First-principles data

With DFT (r2SCAN), we obtain for Nb$_3$Ag in Cmmm a modulus of rigidity of 50.9 GPa, a modulus of elasticity in tension of 138 GPa, a Poisson ratio (ν) of 0.35, a volumetric mass density of 9.04 g cm⁻³, a bulk modulus under hydrostatic loading of 156 GPa and a universal anisotropic index of 0.51. Calculations on RbCoF$_3$ in Cmcm with r2SCAN+U yield a modulus of rigidity of 30.5 GPa, a modulus of elasticity in tension of 79.0 GPa, a Poisson ratio (ν) of 0.30, a volumetric mass density of 4.58 g cm⁻³, a bulk modulus under hydrostatic loading of 64.5 GPa and a universal anisotropic index of 0.02. In the lab, RbCoF3 (cubic perovskite, Pm-3m) shows a shear modulus of 39.68 GPa (295 K, Hill average of single-crystal elastic constants, ultrasonic pulse). In the lab, RbCoF3 (perovskite (cubic), Pm-3m) shows a Poisson's ratio of 0.287 (295 K, Hill average from single-crystal constants, ultrasonic pulse) and a bulk modulus of 80.13 GPa (295 K, adiabatic, ultrasonic pulse). In the lab, RbCoF3 (perovskite, Pm-3m) shows a density of 4.76 g/cm³.